First-principles data

- Ag2Cu2TiS4 [I-42m]: GW (G0W0 from r2SCAN) calculated band gap 2.08 eV